First-principles data

Compound, Space group, System, Theory, Remark, Result
TiMnRhSn, F-43m, -, GGA-PBEsol, -, bulk modulus 204 GPa
BaAuSn, P63/mmc, +0.75% biaxial strain in the (11-20) plane, PET-MAD-S 1.6 (machine-learned potential), -, lowest optical-branch frequency at the BZ center (negative for an imaginary mode) 42.83 cm^-1
LiLu2RuO6, #14, uniaxial strain ε = -2.4% along [010], HISS, -, largest on-site spin moment 1.929 Bohr magnetons; elastic strain energy 3.593 meV per atom; σ_uniaxial (tensile > 0) -4.424 GPa
ScZr2, #139, -, vdW-DF2, -, cell volume per atom 24.4 Å3/atom
PbGe2, Imm2, -, r²SCAN, -, E_form 0.18 eV atom⁻¹
Fe2CoPd3, #10, -, PET-OMat-S (machine-learned potential), without LO-TO splitting, top zone-centre optical mode 238 cm^-1
CdZn2SeTe2, P2, -, PET-OMAD-S (machine-learned potential), -, cell volume per atom 25.1 Å3/atom
ordered In0.4Ga0.6P0.8Sb0.2, #160, -0.8% (0001) biaxial strain, PBE0, -, theoretical band gap 1.01 eV
ordered Zr0.5Ti0.5NbN, #6, constrained to the ZrTiMo2N2 lattice, AM05, -, average DOS within approximately ±0.2 eV of the Fermi level 0.419 states/eV per atom
NiAuPb2, P-3m1, -3.6% biaxial strain in the (10-10) plane, r²SCAN, -, lowest optical-branch frequency at the BZ center (negative for an imaginary mode) 68.11 cm^-1
MgPt5P, #123, -, OFR2, -, average DOS within approximately ±0.2 eV of the Fermi level 0.424 states/eV per atom
ordered PbSi0.5Ge1.5, #44, -, GGA-PBEsol, -, cell volume per atom 27.8 Å3/atom